* C12H12BiI3N2 (space group P-1, no. 2): r2SCAN shifted to the HSE06 gap with spin–orbit coupling onset of direct absorption at 1 per μm 2.93 eV, calculated onset above band gap 0.04 eV, onset of direct absorption at 10 per μm 2.95 eV, direct absorption at 589 nm 0.00 per μm, efficiency of an ideal solar cell 0.5 μm thick by direct absorption 5.4 %
* gadolinium manganese vanadium oxide GdMn3V4O12 (space group R-3, no. 148): r2SCAN+U gap slope with pressure -3.7 meV/GPa, calculated gap slope with log volume 0.80 eV, calculated least direct gap slope with log volume 0.68 eV, log moment slope with log volume 0.17, hydrostatic bulk modulus 218 GPa
* chromium titanium telluride CrTi2Te6 (space group C2/m, no. 12): r2SCAN+rVV10 states at Fermi level with spin-orbit coupling 0.24 per eV per atom
* Mg8Ni2Pd intermetallic (space group C2/m, no. 12): r2SCAN field gradient Vzz (Ni) -0.61 ×10²¹ V/m², field gradient's asymmetry (Ni) 0.76, quadrupole coupling size (Ni) 2.41 MHz, highest NQR line (Ni) 1.31 MHz, field gradient Vzz (Pd) 1.94 ×10²¹ V/m², field gradient's asymmetry (Pd) 0.83
* Y6RhPd2 (space group P21/c): r2SCAN plasma frequency 1.72 eV, rms Fermi velocity 2.00 ×10⁵ m/s, resistivity times mean free path 35.2 ×10⁻¹⁶ Ω m², lowest plasma frequency 1.45 eV, highest plasma frequency 1.88 eV, resistivity times mean free path along best axis 31.0 ×10⁻¹⁶ Ω m²
* cesium sodium vanadium bromide CsNaV2Br8 (space group R-3, no. 148): r2SCAN+U+rVV10 site moments (V) 1.76 μB
* NbV4W5 intermetallic (space group P4/mmm, no. 123): r2SCAN formation energy -0.05 eV/atom
* TaNbZn intermetallic (space group Cmmm, no. 65): r2SCAN colour CIELAB (L*) 80, colour CIELAB (a*) 1, colour CIELAB (b*) 0.00, colour CIELAB (C*) 1
* thallium indium oxide Tl5InO4 (space group C2/m, no. 12): r2SCAN+rVV10 volume 19.9 Å³/atom
* C19H13ClO (space group Pc, no. 7): r2SCAN+rVV10 electron density of states mass 7.0 m_e, effective density of conduction states at 300 K 4.6e+20 per cm³, distance to the next conduction band 0.09 eV, hole mass 5.8 m_e, hole density of states mass 5.7 m_e, effective density of valence states at 300 K 3.4e+20 per cm³
* W2MoSe2S4 (space group P3m1, no. 156): r2SCAN+rVV10 mean Bader basin volume (W) 13.3 Å³, mean Bader basin volume (Mo) 12.6 Å³, mean Bader basin volume (Se) 24.2 Å³, mean Bader basin volume (S) 21.9 Å³
* In4AsP3 (space group P-43m, no. 215): r2SCAN+rVV10 electron density of states mass 0.062 m_e, effective density of conduction states at 300 K 3.9e+17 per cm³, distance to the next conduction band 0.81 eV, hole mass 0.46 m_e, hole density of states mass 1.4 m_e, effective density of valence states at 300 K 4.3e+19 per cm³